Computed values

- LaZrN2 (R-3m), P-on-N substitution (P(N)), 1 of 14 replaced: r²SCAN density of states within about 0.4 eV of the Fermi level 0.272 states/eV per atom
- ZnIr2Sn2 (P-3m1): r2SCAN-L density of states within about 0.4 eV of the Fermi level 0.403 states/eV per atom
- U2RuC2 (I4/mmm), N-on-C substitution (N(C)), 1 of 10 replaced: BEEF-vdW density of states within about 0.4 eV of the Fermi level 1.351 states/eV per atom, spin polarisation near the Fermi level 51.96 %, net spin moment of the cell 8.304 μB, largest spin moment on one atom 0.984 μB
- Mg4RhCu3 (P4/mmm), Au substituting for Rh, 1 in 4: HSE12 density of states within about 0.4 eV of the Fermi level 0.290 states/eV per atom
- BaCuSn (P63/mmc), neutral Ba vacancy, 24-atom cell: WC density of states within about 0.4 eV of the Fermi level 0.791 states/eV per atom
- Pt4SSe7 (P3m1), Sb-on-Pt substitution (Sb(Pt)) (site 4 of 4), 1 of 12 replaced: r2SCAN+SOC density of states within about 0.4 eV of the Fermi level 0.187 states/eV per atom
- Hf2Ni3CuAl2 (P3m1), neutral Al vacancy (next to 6 Ni), 32-atom cell: GGA-PBEsol density of states within about 0.4 eV of the Fermi level 0.577 states/eV per atom
- VW4Ge2Si8 (Fmm2): r2SCAN+SOC density of states within about 0.4 eV of the Fermi level 0.230 states/eV per atom